tetragonal MgTiAu4 intermetallic [No. 123]
functional: DFT (r2SCAN)
Ti quadrupolar coupling magnitude: 13.5 MHz
highest ν_NQR(Ti): 2.88 MHz

triclinic C16H20Cl2CuN4O10 [No. 2]
functional: r2SCAN+rVV10
Cl quadrupolar coupling magnitude: 1.14 MHz
highest ν_NQR(Cl): 0.620 MHz

monoclinic Sr2Ga2Al3 intermetallic [No. 12]
functional: DFT (r2SCAN)
Ga quadrupolar coupling magnitude: 34.1 MHz
highest ν_NQR(Ga): 17.1 MHz

rhombohedral Ba2AmSbO6 [No. 148]
functional: DFT (r2SCAN)
Sb quadrupolar coupling magnitude: 1.84 MHz
highest ν_NQR(Sb): 0.551 MHz
V_zz at the O nucleus: 6.88 ×10²¹ V/m²
oxygen electric field gradient (EFG) asymmetry parameter: 0.13
O quadrupolar coupling magnitude: 4.26 MHz
highest ν_NQR(O): 1.27 MHz

Y4Al2O [I4/mmm]
functional: DFT (r2SCAN)
O quadrupolar coupling magnitude: 2.77 MHz
highest ν_NQR(O): 0.831 MHz

orthorhombic rubidium calcium lead fluoride (RbCaPbF7) [No. 63]
functional: DFT (r2SCAN)
Ca quadrupolar coupling magnitude: 1.59 MHz
highest ν_NQR(Ca): 0.314 MHz
V_zz at the Pb nucleus: 4.69 ×10²¹ V/m²
lead electric field gradient (EFG) asymmetry parameter: 0.88

monoclinic cesium lithium iron bromide (CsLiFe2Br8) [No. 12]
functional: r2SCAN+U+rVV10
Li quadrupolar coupling magnitude: 0.032 MHz
highest ν_NQR(Li): 0.018 MHz
V_zz at the Fe nucleus: -1.31 ×10²¹ V/m²
iron electric field gradient (EFG) asymmetry parameter: 0.59

SrPdZrS3 [P21/m]
functional: DFT (r2SCAN)
Zr quadrupolar coupling magnitude: 23.4 MHz
highest ν_NQR(Zr): 6.45 MHz

MgCr2Sb2(PO4)4 [P-1]
functional: r2SCAN+U
Cr quadrupolar coupling magnitude: 10.4 MHz
highest ν_NQR(Cr): 5.91 MHz
V_zz at the Sb nucleus: -23.7 ×10²¹ V/m²
antimony electric field gradient (EFG) asymmetry parameter: 0.27
Sb quadrupolar coupling magnitude: 311 MHz
highest ν_NQR(Sb): 91.9 MHz

tetragonal strontium palladium zinc arsenide (Sr2Pd3ZnAs4) [No. 115]
functional: DFT (r2SCAN)
Zn quadrupolar coupling magnitude: 0.168 MHz
highest ν_NQR(Zn): 0.050 MHz

Ta2Co2Au [P4/mbm]
functional: DFT (r2SCAN)
Co quadrupolar coupling magnitude: 62.0 MHz
highest ν_NQR(Co): 13.1 MHz

LaMnCoGe2 [I-4m2]
functional: DFT (r2SCAN)
Mn quadrupolar coupling magnitude: 5.57 MHz
highest ν_NQR(Mn): 1.67 MHz
V_zz at the Co nucleus: -3.69 ×10²¹ V/m²
cobalt electric field gradient (EFG) asymmetry parameter: 0.00
Co quadrupolar coupling magnitude: 37.4 MHz
highest ν_NQR(Co): 8.02 MHz

C4H12ORe [C2/c]
functional: r2SCAN+rVV10
O quadrupolar coupling magnitude: 0.526 MHz
highest ν_NQR(O): 0.158 MHz

tetragonal lanthanum ruthenium silicide (LaRu2Si2) [No. 139]
functional: DFT (r2SCAN)
Ru quadrupolar coupling magnitude: 64.4 MHz
highest ν_NQR(Ru): 19.3 MHz
V_zz at the Si nucleus: 3.15 ×10²¹ V/m²
silicon electric field gradient (EFG) asymmetry parameter: 0.00

hexagonal lanthanum magnesium nickel boride (LaMgNi8B2) [No. 191]
functional: DFT (r2SCAN)
Mg quadrupolar coupling magnitude: 2.34 MHz
highest ν_NQR(Mg): 0.701 MHz
V_zz at the B nucleus: -0.71 ×10²¹ V/m²
boron electric field gradient (EFG) asymmetry parameter: 0.00
B quadrupolar coupling magnitude: 0.698 MHz
highest ν_NQR(B): 0.349 MHz

tetragonal ytterbium cobalt germanide (YbCo2Ge2) [No. 139]
functional: DFT (r2SCAN)
Ge quadrupolar coupling magnitude: 34.4 MHz
highest ν_NQR(Ge): 5.73 MHz

monoclinic magnesium indium silicide (MgInSi) [No. 11]
functional: DFT (r2SCAN)
In quadrupolar coupling magnitude: 280 MHz
highest ν_NQR(In): 46.2 MHz
V_zz at the Si nucleus: -1.52 ×10²¹ V/m²
silicon electric field gradient (EFG) asymmetry parameter: 0.17

triclinic BaAlSi5O2N7 [No. 1]
functional: DFT (r2SCAN)
Al quadrupolar coupling magnitude: 2.01 MHz
highest ν_NQR(Al): 0.544 MHz

SrCa2InN [P4/mmm]
functional: r2SCAN+rVV10
Ca quadrupolar coupling magnitude: 9.30 MHz
highest ν_NQR(Ca): 1.99 MHz
V_zz at the In nucleus: -12.0 ×10²¹ V/m²
indium electric field gradient (EFG) asymmetry parameter: 0.84
In quadrupolar coupling magnitude: 224 MHz
highest ν_NQR(In): 35.1 MHz

monoclinic lutetium niobium oxide (LuNbO4) [No. 12]
functional: DFT (r2SCAN)
Nb quadrupolar coupling magnitude: 25.6 MHz
highest ν_NQR(Nb): 4.26 MHz

monoclinic sodium strontium thorium bromide (Na2SrThBr8) [No. 10]
functional: r2SCAN+rVV10
Sr quadrupolar coupling magnitude: 60.4 MHz
highest ν_NQR(Sr): 9.93 MHz
V_zz at the Th nucleus: 7.31 ×10²¹ V/m²
thorium electric field gradient (EFG) asymmetry parameter: 0.74
Th quadrupolar coupling magnitude: 549 MHz
highest ν_NQR(Th): 152 MHz

V3Mn3Si2 [R32]
functional: DFT (r2SCAN)
Mn quadrupolar coupling magnitude: 11.0 MHz
highest ν_NQR(Mn): 3.28 MHz
V_zz at the Si nucleus: 0.13 ×10²¹ V/m²
silicon electric field gradient (EFG) asymmetry parameter: 0.00

orthorhombic C6H8MnN2O4S [No. 63]
functional: r2SCAN+rVV10
Mn quadrupolar coupling magnitude: 15.7 MHz
highest ν_NQR(Mn): 4.27 MHz
V_zz at the S nucleus: -0.77 ×10²¹ V/m²
sulfur electric field gradient (EFG) asymmetry parameter: 0.78
S quadrupolar coupling magnitude: 1.29 MHz
highest ν_NQR(S): 0.709 MHz

triclinic Cs4ZnGe2O7 [No. 2]
functional: DFT (r2SCAN)
Ge quadrupolar coupling magnitude: 47.8 MHz
highest ν_NQR(Ge): 7.67 MHz